Calculated properties

r²SCAN+U+rVV10 run on FeBrF3 (space group P21) finished: volume = 16.6 Å^3/atom